formula, space group, system, method, moment within spheres of topmost atoms (Mn) [μB]
Zn4MnS5, Cm, "(010) surface, ending in Zn4MnS5 over Zn4MnS5", r2SCAN meta-GGA, 4.15